CuPd$_6$Fe$_2$ (Fmmm, orthorhombic), (001) surface, 11.6 Å thick film by DFT (PBEsol) → average nearest-neighbor distance 2.550 Å, z$_{max}$ − z$_{min}$ of the slab's atomic positions 9.742 Å, smallest interatomic separation 2.506 Å
CaCo2BP (I4mm), (100) surface, 5.4 Å film by DFT (PBEsol) → average nearest-neighbor distance 2.174 Å, z$_{max}$ − z$_{min}$ of the slab's atomic positions 4.246 Å, smallest interatomic separation 1.899 Å
Bi$_3$LiO$_4$At$_2$ (Amm2, orthorhombic), (110) surface, 5.9 Å thick film by hybrid DFT (HSE06) → average nearest-neighbor distance 2.306 Å, z$_{max}$ − z$_{min}$ of the slab's atomic positions 6.493 Å, smallest interatomic separation 1.881 Å
Ag$_3$La$_5$ (P4/mmm, tetragonal), (110) surface, 5.3 Å thick film by DFT (r2SCAN) → average nearest-neighbor distance 3.059 Å, z$_{max}$ − z$_{min}$ of the slab's atomic positions 2.653 Å, smallest interatomic separation 3.024 Å